Relaxed structures from a DFT study of the aqueous cleavage of the Si-C bond of Si(OH)3-CH3 (a cluster model of a low-k organosilicate) by water; 4 further explicit waters

They can include metastable forms and fragments. Learned potentials proposed many of the starting structures.

The reactants' complex (1 C, 16 H, 8 O and 1 Si atoms, singlet), relaxed in B3LYP-D4 in a continuum of water:
26
pbc="F F F"
O 0.303 0.798 -1.719
Si -0.683 1.485 -0.59
O -2.172 0.79 -0.624
O -0.008 1.282 0.911
C -0.852 3.285 -0.952
O -2.294 -1.891 -0.953
O 2.681 0.706 1.092
O -0.008 -2.595 0.381
O 1.987 -1.149 -0.749
O -0.831 -0.848 2.323
H 0.904 0.064 -1.445
H -2.232 -0.192 -0.759
H -0.339 0.524 1.468
H 0.111 3.802 -0.808
H -1.175 3.446 -1.993
H -1.595 3.751 -0.285
H 0.233 -3.519 0.544
H -2.217 -2.135 -1.888
H -0.52 -1.565 1.719
H 1.738 1.001 1.102
H 2.859 0.398 1.994
H 0.783 -2.17 -0.039
H 2.711 -1.512 -1.28
H 2.403 -0.565 -0.061
H -0.32 -0.961 3.139
H -1.468 -2.228 -0.529

The products' complex (1 C, 16 H, 8 O and 1 Si atoms, singlet), relaxed in B3LYP-D4 in a continuum of water:
26
pbc="F F F"
O 0.519 0.354 -1.706
Si -0.965 -0.054 -1.15
O -1.635 -1.102 -2.209
O -2.009 1.204 -1.115
C 1.271 -3.197 -1.209
O 1.645 -0.441 1.639
O 1.57 1.933 0.31
O -1.974 0.686 2.327
O -0.976 2.823 0.868
O -0.802 -0.693 0.356
H 1.862 -4.123 -1.253
H -1.163 -1.922 -2.415
H -1.775 1.915 -0.472
H 0.293 -3.406 -0.752
H 1.802 -2.447 -0.604
H 1.125 -2.806 -2.226
H 0.804 -0.668 1.179
H -1.703 1.557 1.955
H 2.38 2.465 0.291
H 1.036 0.949 -1.113
H -2.944 0.701 2.323
H -1.088 3.778 0.983
H -0.008 2.668 0.741
H 1.76 1.15 0.888
H -1.329 -0.275 1.093
H 2.302 -1.052 1.272

An intermediate (1 C, 16 H, 8 O and 1 Si atoms, singlet), relaxed in B3LYP-D4 in a continuum of water:
26
pbc="F F F"
O -1.928 1.878 -0.28
Si -1.446 0.387 -0.006
O -2.112 -0.61 -1.042
O -0.523 -0.011 1.162
C 1.128 0.686 -1.859
O 1.576 -1.701 1.197
O 1.116 -3.236 -0.995
O -1.565 -3.091 -1.155
O 0.522 1.985 2.69
O -0.976 3.732 1.247
H -1.563 2.638 0.298
H -1.895 -1.618 -1.052
H -0.377 3.212 1.846
H 1.912 0.88 -2.606
H 1.407 1.167 -0.911
H 0.184 1.108 -2.236
H 2.366 -1.144 1.123
H 0.813 -1.067 1.19
H 1.347 -2.664 -0.216
H 1.029 -0.399 -1.715
H -0.573 -3.185 -1.09
H -1.924 -3.591 -0.405
H 0.16 1.202 2.202
H 0.234 1.869 3.608
H 1.484 -2.772 -1.764
H -0.396 4.344 0.767
